First-principles data

Calculations on tetragonal Hf2Li [I4/mmm, tetragonal] (at the lattice parameters of Hf2Ag) with PBEsol (remark: without LO-TO splitting) yield a highest optical phonon frequency at Γ of 388 cm⁻¹.
With SevenNet-l3i5 (machine-learned potential), we obtain for tetragonal Sr2LuNbO6 [P4/mmm, tetragonal] an elastic stiffness coefficient c44 of 30.33 GPa.
Calculations on Al2PAs [R3m] (+2.25% biaxial strain in the (11-20) plane) with GW (G0W0@PBE) yield a calculated minimum direct band gap of 2.753 eV.
Calculations on monoclinic ordered LiCl0.75Br0.25 [C2/m, monoclinic] (+2.4% biaxial strain parallel to (010)) with PBE0@PBE yield a calculated minimum direct band gap of 7.287 eV.
Calculations on Li2TaSbO6 [P4/m] with PBE yield an elastic stiffness coefficient c33 of 445.5 GPa and an elastic stiffness coefficient c44 of 71.04 GPa.
Calculations on trigonal WVSTe3 [P3m1, trigonal] with rVV10 (remark: doubtful) yield a D(E) averaged from about 0.2 eV below to about 0.2 eV above E_F of 0.191 states/eV per atom and a spin polarization near E_F of -30.87 %.
With LDA, we obtain for monoclinic ordered Sn0.5Ge0.5Se2 [P2/m, monoclinic] (+1% [001] uniaxial strain) (remark: doubtful) a D(E) averaged from about 0.2 eV below to about 0.2 eV above E_F of 0.171 states/eV per atom.
With PBE, we obtain for FeCo2Ni [P4/mmm] (-1% biaxial strain in the (100) plane) a D(E) averaged from about 0.2 eV below to about 0.2 eV above E_F of 0.895 states/eV per atom, an average electron speed at the Fermi level of 3.068 10⁵ m/s, a spin polarization near E_F of -56.24 % and a highest spin magnetic moment among all atomic sites of 2.620 μB.
Calculations on InGa5P6 [P3m1] (+3.6% shear strain between [1-100] and [11-20]) with PBEsol yield a direction-averaged hole mass m_h (harmonic mean) of 0.309 mₑ, a strain energy of 4.101 meV/atom and a shear stress component of 1.739 GPa.
Calculations on orthorhombic zirconium monosilicide (ZrSi) [Cmmm, orthorhombic] (optimized from a Cmmm geometry) with PW91 yield a D(E) averaged from about 0.4 eV below to about 0.4 eV above E_F of 0.533 states/eV per atom.
Calculations on cubic W3GaN [Pm-3m, cubic] (-1.2% [001] uniaxial strain) with PBEsol yield a D(E) averaged from about 0.2 eV below to about 0.2 eV above E_F of 0.475 states/eV per atom, a strain energy of 3.370 meV/atom and a uniaxial stress σ (positive in tension) of -6.528 GPa.
With PBEsol, we obtain for orthorhombic PdAuSn8 [C222, orthorhombic] (-1.6% [010] uniaxial strain) a calculated energy band gap of 0.00 eV.